gaseous Zn(CH2tBu)Cl, name: chloro(neopentyl)zinc | ωB97M-V//ωB97X-D3(BJ) | Zn 4s share of the extra electron's orbital in the relaxed anion: 45 % | C 2p share of the extra electron's orbital in the relaxed anion: 14 % | Cl 3p share of the extra electron's orbital in the relaxed anion: 6 % | C 2s share of the extra electron's orbital in the relaxed anion: 6 % | share of the extra electron's orbital in the relaxed anion that lies outside the free atoms' occupied shells: 28 % | root-mean-square radius of the extra electron's orbital in the relaxed anion: 2.3 Å
gaseous ZnCl(NSi2H6), name: chloro(disilylamido)zinc | ωB97M-V//ωB97X-D3(BJ) | Zn 4s share of the extra electron's orbital in the relaxed anion: 56 % | Cl 3p share of the extra electron's orbital in the relaxed anion: 10 % | N 2p share of the extra electron's orbital in the relaxed anion: 7 % | share of the extra electron's orbital in the relaxed anion that lies outside the free atoms' occupied shells: 18 % | root-mean-square radius of the extra electron's orbital in the relaxed anion: 2.0 Å
gaseous ZnMeBr, name: bromo(methyl)zinc | ωB97M-V//ωB97X-D3(BJ) | Zn 4s share of the extra electron's orbital in the relaxed anion: 47 % | C 2p share of the extra electron's orbital in the relaxed anion: 13 % | Br 4p share of the extra electron's orbital in the relaxed anion: 8 % | C 2s share of the extra electron's orbital in the relaxed anion: 5 % | share of the extra electron's orbital in the relaxed anion that lies outside the free atoms' occupied shells: 26 % | root-mean-square radius of the extra electron's orbital in the relaxed anion: 2.3 Å
gaseous ZnMe(OAc), name: (acetato)(methyl)zinc | ωB97M-V//ωB97X-D3(BJ) (remark: the ion is at best metastable) | Zn 4s share of the extra electron's orbital in the relaxed anion: 47 % | C 2p share of the extra electron's orbital in the relaxed anion: 12 % | C 2s share of the extra electron's orbital in the relaxed anion: 5 % | O 2p share of the extra electron's orbital in the relaxed anion: 4 % | share of the extra electron's orbital in the relaxed anion that lies outside the free atoms' occupied shells: 30 % | root-mean-square radius of the extra electron's orbital in the relaxed anion: 2.3 Å